Computed values

nitrogen diffusion in bulk face-centered cubic iridium was studied in RPBE (remark: the same calculation in r2SCAN missed its lab check), where its substitutional N energy relative to the most stable N site there equals 0.81 eV and its energy difference between interstitial N and the most stable state of N there equals 0.00 eV.